Computed values

InCsAs (Immm) by r2SCAN+rVV10 → bulk modulus B 19 GPa
Mn$_3$B (P4$_2$/n) by DFT (r2SCAN) → bulk modulus B 140 GPa
Au$_4$Ti$_3$N$_2$ (P$\bar{3}$m1) by DFT (r2SCAN) → bulk modulus B 178 GPa
GaZnIO$_6$ (P4$_2$nm) by r2SCAN+rVV10 → bulk modulus B 191 GPa
Ba4CaZnSe2O12 (R-3m) by DFT (r2SCAN) → bulk modulus B 127 GPa
LiTi3O4 (C2/m) by DFT (r2SCAN) → bulk modulus B 214 GPa
ZnCdTe$_2$ (P$\bar{4}$m2) by r2SCAN+rVV10 → bulk modulus B 47 GPa
NdHTe (P4/nmm) by r2SCAN+rVV10 → bulk modulus B 66 GPa
Ni$_4$ZrSb$_2$ (P4$_2$/mnm) by DFT (LDA) → bulk modulus B 176 GPa
GeSeS (P2$_1$/c) by r2SCAN+rVV10 → bulk modulus B 14 GPa
Sc$_9$K$_2$CsTe$_{12}$ (C2/m) by r2SCAN+rVV10 → bulk modulus B 45 GPa
Be2Ga2Al4O11 (C2/c) by DFT (r2SCAN) → bulk modulus B 226 GPa
TiTa2C3 (P-3m1) by DFT (r2SCAN) → bulk modulus B 310 GPa
NbSc$_{30}$GdTe$_{16}$S$_{32}$ (P1) by r2SCAN+rVV10 → bulk modulus B 56 GPa
Sn$_5$Zn$_{12}$Si$_7$N$_{24}$ (P1) by DFT (r2SCAN) → bulk modulus B 183 GPa
Fe2W3O12 (Pbcn) by r2SCAN+U → bulk modulus B 37 GPa
TaTiGdO$_6$ (P2$_1$/c) by DFT (r2SCAN) → bulk modulus B 168 GPa
ZrHf$_7$O$_{16}$ (I$\bar{4}$m2) by DFT (r2SCAN) → bulk modulus B 200 GPa
Ti$_2$BN (P6$_3$/mmc) by DFT (r2SCAN) → bulk modulus B 235 GPa
Gd$_{16}$Si$_7$O$_{40}$As (P1) by DFT (r2SCAN) → bulk modulus B 129 GPa
Y$_3$Si$_4$ (Cmcm) by DFT (r2SCAN) → bulk modulus B 79 GPa
Al$_4$NiLu (Cmcm) by DFT (r2SCAN) → bulk modulus B 105 GPa
Be2TaN3 (Cmc21) by DFT (r2SCAN) → bulk modulus B 169 GPa
Ca$_3$CdO$_8$ (P2) by DFT (r2SCAN) → bulk modulus B 106 GPa